Simulation summary

crystal, system, functional, remark, result
amorphous In-Zn mixed oxide with a molar In-to-Zn ratio of 5:1, "O atom (bonded to 3 In at 2.05 to 2.21 Å), defect-free, melt-quenched sample 7", r2SCAN meta-GGA, such values missed their lab check; a learned potential made the glass, ¹⁷O quadrupolar coupling constant C_Q 3.31 MHz; asymmetry η_Q of the quadrupole coupling tensor 0.69
amorphous In-Ga oxide (In:Ga = 2:1), "O atom (bonded to 2 In and 1 Ga at 1.97 to 2.14 Å), defect-free, quenched sample 3", HSE06 on r2SCAN geometries, such values missed their lab check; a learned potential made the glass, ¹⁷O quadrupolar coupling constant C_Q 4.34 MHz
amorphous Ga-Zn oxide (Ga:Zn = 5:1), "O atom (bonded to 2 Ga and 1 Zn at 1.86 to 1.87 Å), defect-free, quenched sample 7", r2SCAN meta-GGA, such values missed their lab check; a learned potential made the glass, ¹⁷O quadrupolar coupling constant C_Q 6.00 MHz; asymmetry η_Q of the quadrupole coupling tensor 0.13
amorphous Ga-Zn mixed oxide with a molar Ga-to-Zn ratio of 2:1, "O atom (of a hydroxyl; neighbours Ga at 1.88 Å (which has 4 O), Zn at 2.02 Å (4 O); H at 0.980 Å; 0.98 Å from the defect) at interstitial H (charge +1; as a hydroxyl; nearest metals Ga at 2.4 Å, Zn at 2.4 Å, Ga at 2.6 Å, Ga at 3.1 Å and Ga at 3.3 Å)", r2SCAN meta-GGA, such values missed their lab check; a learned potential made the glass, ¹⁷O quadrupolar coupling constant C_Q -5.81 MHz; asymmetry η_Q of the quadrupole coupling tensor 0.88
amorphous indium gallium zinc oxide with an atomic ratio of In:Ga:Zn = 2:3:1, "O atom (bonded to 2 In and 2 Ga; to 1 In and 2 Ga without the defect; 3.34 Å from the defect) at an O vacancy holding one H (charge +1; as H on metal; the missing O was bonded to 1 In and 2 Ga; nearest metals Ga at 1.8 Å, In at 1.9 Å, Ga at 2.8 Å, Ga at 3.3 Å and Ga at 3.4 Å)", LAK on r2SCAN geometries, such values missed their lab check; a learned potential made the glass, ¹⁷O quadrupolar coupling constant C_Q -2.21 MHz
amorphous indium gallium zinc oxide with an atomic ratio of In:Ga:Zn = 2:1:3, "O atom (bonded to 2 In and 1 Ga; to 3 In and 1 Ga without the defect; 3.93 Å from the defect) at an O vacancy holding one H (charge -1; as H on metal; the missing O was bonded to 2 In, 1 Ga and 1 Zn; nearest metals In at 2.0 Å, In at 2.2 Å, Zn at 2.5 Å, Ga at 3.0 Å and Zn at 3.1 Å)", HSE06 on r2SCAN geometries, "such values missed their lab check; a learned potential made the glass; metals trap two of the electrons, and in HSE06 such forms are almost never as stable as charge +1", ¹⁷O quadrupolar coupling constant C_Q 4.24 MHz
amorphous In-Ga mixed oxide with a molar In-to-Ga ratio of 1:5, "O atom (bonded to 3 Ga; 2.62 Å from the defect) at an O vacancy holding one H (charge -1; as H on metal; the missing O was bonded to 1 In and 2 Ga; nearest metals In at 1.8 Å, Ga at 2.0 Å, Ga at 2.2 Å, Ga at 3.3 Å and Ga at 3.5 Å)", r2SCAN meta-GGA, "such values missed their lab check; a learned potential made the glass; metals trap two of the electrons, and in HSE06 such forms are almost never as stable as charge +1", ¹⁷O quadrupolar coupling constant C_Q 5.41 MHz; asymmetry η_Q of the quadrupole coupling tensor 0.50
amorphous indium gallium zinc oxide with an atomic ratio of In:Ga:Zn = 5:1:3, "O atom (bonded to 1 In, 1 Ga and 1 Zn at 1.83 to 2.08 Å), defect-free, melt-quenched sample 6", r2SCAN meta-GGA, such values missed their lab check; a learned potential made the glass, ¹⁷O quadrupolar coupling constant C_Q 3.76 MHz; asymmetry η_Q of the quadrupole coupling tensor 0.54
amorphous indium gallium zinc oxide with an atomic ratio of In:Ga:Zn = 3:1:1, "O atom (bonded to 2 In and 2 Zn at 2.00 to 2.12 Å), defect-free, melt-quenched sample 7", HSE06 on r2SCAN geometries, such values missed their lab check; a learned potential made the glass, ¹⁷O quadrupolar coupling constant C_Q 2.18 MHz
amorphous Ga-Zn mixed oxide with a molar Ga-to-Zn ratio of 1:2, "O atom (bonded to 2 Ga and 1 Zn; 2.95 Å from the defect) at an O vacancy with one H 4.0 Å away (charge -1; as H on metal; the missing O was bonded to 1 Ga and 2 Zn; the metals nearest to the vacant site are Zn at 1.4 Å, Zn at 1.7 Å, Ga at 2.1 Å, Ga at 3.1 Å and Zn at 3.2 Å)", HSE06 on r2SCAN geometries, "such values missed their lab check; a learned potential made the glass; metals trap two of the electrons, and in HSE06 such forms are almost never as stable as charge +1; the sign means little, as η is near 1", ¹⁷O quadrupolar coupling constant C_Q -4.59 MHz
amorphous indium gallium zinc oxide with an atomic ratio of In:Ga:Zn = 10:1:1, "O atom (bonded to 3 In and 1 Ga; 2.80 Å from the defect) at an O vacancy with one H 3.3 Å away (charge -1; as H on metal; the missing O was bonded to 2 Ga and 1 Zn; the metals nearest to the vacant site are Ga at 1.6 Å, In at 2.0 Å, Ga at 2.2 Å, Zn at 3.3 Å and In at 3.7 Å)", LAK on r2SCAN geometries, "such values missed their lab check; a learned potential made the glass; it may ionize in a larger cell; metals trap two of the electrons, and in HSE06 such forms are almost never as stable as charge +1; includes a lasting rearrangement of the glass", ¹⁷O quadrupolar coupling constant C_Q -2.67 MHz
amorphous In-Zn mixed oxide with a molar In-to-Zn ratio of 2:1, "O atom (bonded to 1 In and 3 Zn at 1.95 to 2.19 Å), defect-free, melt-quenched sample 4", r2SCAN meta-GGA, such values missed their lab check; a learned potential made the glass, ¹⁷O quadrupolar coupling constant C_Q 3.30 MHz; asymmetry η_Q of the quadrupole coupling tensor 0.32
amorphous In-Ga-Zn oxide (In:Ga:Zn = 1:2:1), "O atom (bonded to 3 In and 1 Ga; 3.57 Å from the defect) at an O vacancy holding one H (charge -1; as H on metal; the missing O was bonded to 1 In and 2 Zn; nearest metals Zn at 1.7 Å, Zn at 1.9 Å, In at 2.3 Å, Ga at 3.3 Å and Ga at 3.7 Å)", HSE06 on r2SCAN geometries, "such values missed their lab check; a learned potential made the glass; metals trap two of the electrons, and in HSE06 such forms are almost never as stable as charge +1", ¹⁷O quadrupolar coupling constant C_Q 2.06 MHz
amorphous In-Zn mixed oxide with a molar In-to-Zn ratio of 1:1, "O atom (bonded to 2 In and 2 Zn; 3.40 Å from the defect) at an O vacancy (charge 0; the missing O was bonded to 1 In and 3 Zn; nearest metals In at 1.5 Å, Zn at 1.9 Å, Zn at 2.2 Å, Zn at 2.9 Å and Zn at 3.3 Å)", r2SCAN meta-GGA, such values missed their lab check; a learned potential made the glass, ¹⁷O quadrupolar coupling constant C_Q 2.30 MHz; asymmetry η_Q of the quadrupole coupling tensor 0.24
amorphous indium gallium zinc oxide with an atomic ratio of In:Ga:Zn = 2:1:2, "O atom (bonded to 2 In and 1 Zn; 3.38 Å from the defect) at interstitial H (charge -1; as a hydroxyl; nearest metals Zn at 2.3 Å, Zn at 2.4 Å, In at 2.4 Å, Zn at 2.5 Å and Ga at 3.3 Å)", HSE06 on r2SCAN geometries, "such values missed their lab check; a learned potential made the glass; it may ionize in a larger cell; metals trap two of the electrons, and in HSE06 such forms are almost never as stable as charge +1", ¹⁷O quadrupolar coupling constant C_Q 4.90 MHz
amorphous In-Zn mixed oxide with a molar In-to-Zn ratio of 1:3, "O atom (bonded to 2 In and 2 Zn; 3.21 Å from the defect) at an O vacancy with one H 2.2 Å away (charge -1; as H on metal; the missing O was bonded to 1 In and 3 Zn; the metals nearest to the vacant site are Zn at 1.6 Å, In at 1.9 Å, Zn at 2.1 Å, Zn at 2.2 Å and Zn at 3.2 Å)", HSE06 on r2SCAN geometries, "such values missed their lab check; a learned potential made the glass; the structure isn't a minimum in HSE06; it may ionize in a larger cell; metals trap two of the electrons, and in HSE06 such forms are almost never as stable as charge +1", ¹⁷O quadrupolar coupling constant C_Q -3.14 MHz
amorphous indium gallium zinc oxide with an atomic ratio of In:Ga:Zn = 1:1:2, "O atom (bonded to 2 In and 2 Zn; 3.96 Å from the defect) at an O vacancy with one H 2.1 Å away (charge -1; as H on metal; the missing O was bonded to 2 Ga and 1 Zn; the metals nearest to the vacant site are Ga at 1.4 Å, Ga at 1.4 Å, Zn at 2.1 Å, In at 3.1 Å and Zn at 3.1 Å)", HSE06 on r2SCAN geometries, "such values missed their lab check; a learned potential made the glass; metals trap two of the electrons, and in HSE06 such forms are almost never as stable as charge +1", ¹⁷O quadrupolar coupling constant C_Q -2.14 MHz
amorphous In-Ga oxide (In:Ga = 1:2), "O atom (neighbours Ga at 1.86 Å (which has 4 O), Ga at 1.86 Å (4 O), In at 2.19 Å (5 O); 3.72 Å from the defect) at an O vacancy (charge 0; the missing O was bonded to 1 In and 2 Ga; nearest metals Ga at 1.6 Å, In at 1.7 Å, Ga at 1.9 Å, Ga at 3.0 Å and Ga at 3.4 Å)", r2SCAN meta-GGA, such values missed their lab check; a learned potential made the glass, ¹⁷O quadrupolar coupling constant C_Q 4.95 MHz; asymmetry η_Q of the quadrupole coupling tensor 0.58
amorphous Ga-Zn mixed oxide with a molar Ga-to-Zn ratio of 1:1, "O atom (bonded to 2 Ga and 1 Zn; 2.71 Å from the defect) at an O vacancy holding one H (charge -1; as H on metal; the missing O was bonded to 1 Ga and 3 Zn; nearest metals Zn at 1.7 Å, Zn at 1.9 Å, Ga at 2.2 Å, Zn at 2.6 Å and Ga at 3.2 Å)", r2SCAN meta-GGA, such values missed their lab check; a learned potential made the glass; metals trap two of the electrons, ¹⁷O quadrupolar coupling constant C_Q 5.33 MHz; asymmetry η_Q of the quadrupole coupling tensor 0.47
amorphous InGaZnO4 quenched at 3 K/ps, "O atom (bonded to 1 In, 1 Ga and 1 Zn; to 2 In, 1 Ga and 1 Zn without the defect; 2.78 Å from the defect) at an O vacancy holding one H (charge +1; as H on metal; the missing O was bonded to 1 In, 1 Ga and 1 Zn; nearest metals Zn at 1.8 Å, In at 2.0 Å, Ga at 2.5 Å, Ga at 3.3 Å and In at 3.7 Å)", HSE06 on r2SCAN geometries, such values missed their lab check; a learned potential made the glass, ¹⁷O quadrupolar coupling constant C_Q 4.78 MHz
amorphous In2O3, "O atom (bonded to 3 In; to 4 In without the defect; 3.06 Å from the defect) at an O vacancy holding two H (charge 0; as two H on metals; the missing O was bonded to 4 In; nearest metals In at 2.1 Å, In at 2.2 Å, In at 2.4 Å, In at 2.9 Å and In at 3.9 Å)", HSE06 on r2SCAN geometries, such values missed their lab check; a learned potential made the glass, ¹⁷O quadrupolar coupling constant C_Q 5.36 MHz
amorphous Ga2O3 (a-Ga2O3), "O atom (neighbours Ga at 1.83 Å (which has 4 O), Ga at 1.88 Å (4 O), Ga at 2.02 Å (4 O); H at 2.23 Å; 2.1 Å from the defect) at an O vacancy holding one H (charge +1; as H on metal; the missing O was bonded to 3 Ga; nearest metals Ga at 1.7 Å, Ga at 1.9 Å, Ga at 2.3 Å, Ga at 3.0 Å and Ga at 3.7 Å)", LAK on r2SCAN geometries, such values missed their lab check; a learned potential made the glass, ¹⁷O quadrupolar coupling constant C_Q 4.78 MHz; asymmetry η_Q of the quadrupole coupling tensor 0.38
amorphous In-Zn mixed oxide with a molar In-to-Zn ratio of 1:2, "O atom (bonded to 3 In and 1 Zn; 3.46 Å from the defect) at an O vacancy holding one H (charge -1; as H on metal; the missing O was bonded to 2 In and 2 Zn; nearest metals Zn at 1.9 Å, In at 2.1 Å, Zn at 2.4 Å, In at 2.5 Å and Zn at 2.9 Å)", HSE06 on r2SCAN geometries, "such values missed their lab check; a learned potential made the glass; it may ionize in a larger cell; metals trap two of the electrons, and in HSE06 such forms are almost never as stable as charge +1; includes a lasting rearrangement of the glass; the sign means little, as η is near 1", ¹⁷O quadrupolar coupling constant C_Q -2.92 MHz
amorphous In-Ga mixed oxide with a molar In-to-Ga ratio of 3:1, "O atom (bonded to 4 In; 3.21 Å from the defect) at interstitial H (charge -1; as H on metal; nearest metals In at 1.7 Å, In at 2.1 Å, In at 2.9 Å, Ga at 3.0 Å and In at 3.6 Å)", HSE06 on r2SCAN geometries, such values missed their lab check; a learned potential made the glass; usually not the lowest form at this charge; includes a lasting rearrangement of the glass, ¹⁷O quadrupolar coupling constant C_Q -2.21 MHz